Computed values

nitrided SiO2 on the (0001) and (000-1) faces of 4H-SiC, Si atom (bonded to 2 O at 1.61 to 1.82 Å and 2 N at 1.71 to 1.73 Å; 2.4 Å from the defect's centre; 1.6 Å into the amorphous SiO2 from the interface at the Si face (0001) of 4H-SiC) at an O vacancy (charge +2; 3.0 Å into the amorphous SiO2 from the interface at the Si face (0001) of 4H-SiC) in a stack; HSE06 ΔSCF (remark: atoms' shifts narrowly missed their lab check; one small model of the interface; the frozen core made Si's shifts 12% too large in test molecules); defect-induced shift in the Si 2p binding energy of the same atom 1.98 eV
diamond cubic Si [Fd-3m], B_Si–As_Si, charge 0, atom: Si with 3 Si at 2.36 to 2.37 Å and 1 As at 2.44 Å, 2.4 Å from the defect; PBEsol ΔSCF on r2SCAN geometries (remark: such values missed their lab check; one k-point can split like atoms by about 0.3 eV; the frozen core may make Si's shifts 10 to 20% too large); Si 2p core-level shift (CLS) referenced to the ideal bulk crystal 0.41 eV
Si(110) with an overlayer of SiO2, Si atom (bonded to 4 Si at 2.33 to 2.38 Å; 3.8 Å from the defect's centre; 8.5 Å into the Si from the interface) at a Si vacancy (charge -1; spin moment 1 μB; 6.7 Å into the Si from the interface) in a stack; HSE06 ΔSCF (remark: atoms' shifts narrowly missed their lab check; one small model of the interface; the mean of any spin-split line; the frozen core made Si's shifts 12% too large in test molecules); Si 2p BE shift (zero at the mean line inside defect-free Si) -0.46 eV
Si4O5N2 on Si(001), Si atom (bonded to 1 O at 1.61 Å, 1 N at 2.02 Å and 2 Si at 2.39 to 2.54 Å; 3.9 Å from the defect's centre; 0.5 Å into the amorphous Si4O5N2 from the interface) at a Si vacancy (charge 0; 1.8 Å into the Si from the interface) in a stack; HSE06 ΔSCF (remark: atoms' shifts narrowly missed their lab check; one small model of the interface; atoms move off their sites; the frozen core made Si's shifts 12% too large in test molecules); defect-induced shift in the Si 2p binding energy of the same atom 0.63 eV